Simulation summary

Q: What does r2SCAN+rVV10 give for a free-standing (111) slab of polar orthorhombic (Pca21) Hf0.5Zr0.5O2 with 5 cation layers (c as polar axis, alternating Hf and Zr planes, positive face gaining 1 O²⁻ and negative face losing 1 O²⁻ per cell of 45 Å²) (remark: not checked against measurements)?
A: The change from the bulk in the spacing between cation layers 1 and 2 (counted from the polarization's positive face) is -0.6 %, the change from the bulk in the spacing between cation layers 2 and 3 (counted from the polarization's positive face) is -1.8 %, the change from the bulk in the spacing between cation layers 3 and 4 (counted from the polarization's positive face) is -1.0 % and the change from the bulk in the spacing between cation layers 4 and 5 (counted from the polarization's positive face) is -0.5 %.

Q: What does r2SCAN+rVV10 give for a free-standing (110) film of 4 cation layers cut from rutile (P42/mnm) GeO2 (2×1 cell, with 1 × (O added as a peroxide) on each face per 36 Å² cell) (remark: not checked against measurements)?
A: The change from the bulk in the spacing between cation layers 1 and 2 (counted from the surface, mean of both faces) is 0.2 % and the change from the bulk in the spacing between cation layers 2 and 3 (counted from the surface, mean of both faces) is 0.2 %.

Task: estimate the r2SCAN+rVV10 result for a free-standing (101) slab of monoclinic (P21/c) ZrO2 with 8 cation layers (adsorbate density 2 H2O/42 Å² on each face) (remark: not checked against measurements).
Answer: change from the bulk in the spacing between cation layers 1 and 2 (counted from the surface, mean of both faces) -5.6 %, change from the bulk in the spacing between cation layers 2 and 3 (counted from the surface, mean of both faces) 3.7 %, change from the bulk in the spacing between cation layers 3 and 4 (counted from the surface, mean of both faces) -0.9 % and change from the bulk in the spacing between cation layers 4 and 5 (counted from the surface, mean of both faces) 2.4 %

Q: What does r2SCAN+rVV10 give for a T-phase (P42/nmc) HfO2 (001) film with 6 layers of metal ions and vacuum on both sides (indexing cell 3.6 Å × 3.6 Å × 5.2 Å, HCl uptake of 1 per 25 Å² per side) (remark: not checked against measurements; the film left that phase as it relaxed, and what it became depends on the search)?
A: The change from the bulk in the spacing between cation layers 1 and 2 (counted from the surface, mean of both faces) is 1.6 %, the change from the bulk in the spacing between cation layers 2 and 3 (counted from the surface, mean of both faces) is 2.4 % and the change from the bulk in the spacing between cation layers 3 and 4 (counted from the surface, mean of both faces) is 2.2 %.

Q: What does r2SCAN+rVV10 give for the 6-cation-layer brookite TiO2(111) slab in vacuum (pristine surface, indexed using lattice parameters 9.2, 5.4 and 5.1 Å) (remark: this method missed its lab check)?
A: The change from the bulk in the spacing between cation layers 1 and 2 (counted from the surface, mean of both faces) is -0.4 %, the change from the bulk in the spacing between cation layers 2 and 3 (counted from the surface, mean of both faces) is 0.3 % and the change from the bulk in the spacing between cation layers 3 and 4 (counted from the surface, mean of both faces) is -0.1 %.